When A-site-ordered spinel Cr4InLiS8 (transition: Curie) is calculated with r2SCAN fit to orders, Monte Carlo, the T_C from J_ij fitted to energies of spin configurations is 82 K.